r2SCAN-D4/SMD//B3LYP-D4 run on reaction of the HF₂⁻ anion with SiF₃–OSiF₃ (model compound for SiO₂) that cleaves the Si–O linkage in water, 3 additional explicit water molecules, 1 M etchant, associative mechanism (remark: this method missed its lab check; rough, as its top isn't a saddle; a lower path may exist) finished: Gibbs energy barrier at 25 °C (largest rise from the reactants or any minimum reached first) = 51.4 kJ/mol, log10 of the Eyring rate per bond in s⁻¹ (25 °C, 1 mol/L of etchant) = 3.8
DLPNO-CCSD(T)/CBS//B3LYP-D4 plus ωB97M-V/SMD solvation run on splitting of the Si–O linkage of Si(NH₂)(OH)₂-OSiH₃ (a molecular model of silicon oxynitride) by the OH⁻ anion in aqueous media, 3 additional explicit water molecules, 1 M etchant, associative mechanism (remark: this method missed its lab check) finished: Gibbs energy barrier at 25 °C (largest rise from the reactants or any minimum reached first) = 47.1 kJ/mol, log10 of the Eyring rate per bond in s⁻¹ (25 °C, 1 mol/L of etchant) = 4.5
ωB97M-V/C-PCM//B3LYP-D4 run on Ga-P cleavage by aqueous acetic acid in a Ga(OH)₂(H₂O)-PH₂ cluster representing GaP, microsolvated by 3 additional H2O, etchant at 1 M, associative route (new group binds the metal first), not the lowest identified (remark: this method missed its lab check; the metal has fewer neighbors than in many solids, so may react far more easily than its film; the metal may hold too few waters; ωB97M-V's barriers on metals are below measured ones) finished: Gibbs energy barrier at 25 °C (largest rise from the reactants or any minimum reached first) = 88.0 kJ/mol
DLPNO-CCSD(T)/CBS//B3LYP-D4 plus ωB97M-V/SMD solvation run on reaction of aqueous OH⁻ with Si(OSiH₃)(SiH₃)₂-H (a cluster model of the native oxide on silicon) that breaks the Si-H bond, 3 additional explicit water molecules, 1 M etchant, associative mechanism (remark: this method missed its lab check; rough, as its top isn't a saddle) finished: Gibbs energy barrier at 25 °C (largest rise from the reactants or any minimum reached first) = 48.2 kJ/mol, log10 of the Eyring rate per bond in s⁻¹ (25 °C, 1 mol/L of etchant) = 4.3
r2SCAN-D4/SMD//B3LYP-D4 run on aqueous cleavage of the Hf-O bond of Hf(OH)3-OZr(OH)3 (a cluster model of doped or mixed HfO2) by HF with H3O⁺, 3 further explicit waters, etchant at 1 mol/L, its parts already together, a second alternative to the lowest path found, a path on which the metal first binds the new group (remark: this method missed its lab check; the metal has fewer neighbors than in many solids, so may react far more easily than its film; the metal may hold too few waters; ωB97M-V's barriers on metals are below measured ones; forms with a further bridge, which can be much lower, were left out) finished: Gibbs energy barrier at 25 °C (largest rise from the reactants or any minimum reached first) = 70.8 kJ/mol
LC-ωPBE-D3(BJ)/SMD//B3LYP-D4 run on Si-O bond breaking by HF(aq) in SiO₂ modeled as a Si(OH)₃-OSiH₃ cluster, 3 additional explicit water molecules, 1 M etchant, associative mechanism (remark: this method missed its lab check) finished: Gibbs energy barrier at 25 °C (largest rise from the reactants or any minimum reached first) = 59.0 kJ/mol, log10 of the Eyring rate per bond in s⁻¹ (25 °C, 1 mol/L of etchant) = 2.5
ωB97M-V/SMD//B3LYP-D4 run on Si–O bond scission by the F⁻ ion in water for the SiH(OSiH₃)₂–OSiH₃ cluster model of hydrogen silsesquioxane (HSQ), 3 additional explicit water molecules, 1 M etchant, associative mechanism (remark: this method missed its lab check) finished: Gibbs energy barrier at 25 °C (largest rise from the reactants or any minimum reached first) = 67.3 kJ/mol, log10 of the Eyring rate per bond in s⁻¹ (25 °C, 1 mol/L of etchant) = 1.0, log10 of the second-order Eyring rate constant per bond in L mol⁻¹ s⁻¹ (25 °C, dilute limit) = 1.0
LC-ωPBE-D3(BJ)/SMD//B3LYP-D4 run on aqueous etch step in which H2O, aided by the H₂PO₄⁻ ion, breaks the Si-O bond of the SiO₂ model cluster SiF₃-OSi(OH)₃, +3 explicit H2O, 1 M etchant, associative route, 2nd alternative to the lowest route found (remark: this method missed its lab check; the vibrations don't confirm a saddle) finished: Gibbs energy barrier at 25 °C (largest rise from the reactants or any minimum reached first) = 55.9 kJ/mol
ωB97M-V/SMD//B3LYP-D4 run on Si-O hydrolysis aided by F⁻ (aqueous, SiO₂ modeled as the cluster Si(OH)₃-OSi(OH)₃), 3 additional explicit water molecules, 1 M etchant, associative mechanism (remark: this method missed its lab check) finished: Gibbs energy barrier at 25 °C (largest rise from the reactants or any minimum reached first) = 64.7 kJ/mol, log10 of the Eyring rate per bond in s⁻¹ (25 °C, 1 mol/L of etchant) = 1.5, log10 of the second-order Eyring rate constant per bond in L mol⁻¹ s⁻¹ (25 °C, dilute limit) = 2.6
LC-ωPBE-D3(BJ)/SMD//B3LYP-D4 run on the aqueous cleavage of the Ta-O bond of TaO(OH)2-OTaO(OH)2 (a cluster model of Ta2O5) by two HF, 3 further explicit waters, etchant at 1 mol/L, its parts already together, a path on which the metal first binds the new group (remark: this method missed its lab check; the metal has fewer neighbors than in many solids, so may react far more easily than its film; the metal may hold too few waters; ωB97M-V's barriers on metals are below measured ones; forms with a further bridge, which can be much lower, were left out) finished: Gibbs energy barrier at 25 °C (largest rise from the reactants or any minimum reached first) = 73.6 kJ/mol, log10 of the Eyring rate per bond in s⁻¹ (25 °C, 1 mol/L of preassociated etchant) = -0.1
r2SCAN-D4/SMD//B3LYP-D4 run on Zr-O bond breaking by HF(aq) in ZrO₂ modeled as a Zr(OH)₃-OZr(OH)₃ cluster, microsolvated by 3 additional H2O, etchant at 1 M, associative route (new group binds the metal first), not the lowest identified (remark: this method missed its lab check; the metal has fewer neighbors than in many solids, so may react far more easily than its film; the metal may hold too few waters; ωB97M-V's barriers on metals are below measured ones; forms with a further bridge, which can be much lower, were left out) finished: Gibbs energy barrier at 25 °C (largest rise from the reactants or any minimum reached first) = 47.5 kJ/mol
DLPNO-CCSD(T)/CBS//B3LYP-D4 plus ωB97M-V/SMD solvation run on the aqueous cleavage of the Si-O bond of SiF3-OSi(OH)3 (a cluster model of SiO2) by HF2⁻, 3 further explicit waters, etchant at 1 mol/L, an alternative to the lowest path found, associative path (remark: this method missed its lab check) finished: Gibbs energy barrier at 25 °C (largest rise from the reactants or any minimum reached first) = 27.6 kJ/mol
DLPNO-CCSD(T)/CBS//B3LYP-D4 plus ωB97M-V/SMD solvation run on aqueous cleavage of the Si-Si bond of Si(SiH3)(CH3)(OH)-SiH3 (a cluster model of silicon with carbon) by F⁻, 3 additional explicit water molecules, 1 M etchant, associative mechanism (remark: this method missed its lab check) finished: Gibbs energy barrier at 25 °C (largest rise from the reactants or any minimum reached first) = 65.6 kJ/mol, log10 of the Eyring rate per bond in s⁻¹ (25 °C, 1 mol/L of etchant) = 1.3
ωB97M-V/SMD//B3LYP-D4 run on wet-etch step in which aqueous HF cleaves the Ge-H bond of SiGe (modeled as the cluster Ge(SiH₃)₂F-H), 3 additional explicit water molecules, 1 M etchant, associative mechanism (remark: this method missed its lab check; ωB97M-V's barriers for Ge and SiGe are far above those from measured etch rates) finished: Gibbs energy barrier at 25 °C (largest rise from the reactants or any minimum reached first) = 122.7 kJ/mol, log10 of the Eyring rate per bond in s⁻¹ (25 °C, 1 mol/L of etchant) = -8.7, log10 of the second-order Eyring rate constant per bond in L mol⁻¹ s⁻¹ (25 °C, dilute limit) = -8.7
PBE0-D3(BJ)/SMD//B3LYP-D4 run on aqueous cleavage of the In-O bond of [In(OH)3-OSi(OH)3]⁻ (a cluster model of a silicate of In) by F⁻, microsolvated by 3 extra waters, 1 mol/L etchant, metal binds the entering ligand first (remark: this method missed its lab check; continuum solvation is poor at so high a charge; the metal has fewer neighbors than in many solids, so may react far more easily than its film; the metal may hold too few waters; ωB97M-V's barriers on metals are below measured ones; forms with a further bridge, which can be much lower, were left out) finished: Gibbs energy barrier at 25 °C (largest rise from the reactants or any minimum reached first) = 41.9 kJ/mol, log10 of the Eyring rate per bond in s⁻¹ (25 °C, 1 mol/L of etchant) = 5.4
ωB97M-V/C-PCM//B3LYP-D4 run on reaction Si(OH)₃-SiH₃ + HF (Si-Si cleavage, aqueous, Si cluster model), 3 extra explicit H2O, [etchant] = 1 M, associative alternative to the lowest pathway found (remark: this method missed its lab check) finished: Gibbs energy barrier at 25 °C (largest rise from the reactants or any minimum reached first) = 85.9 kJ/mol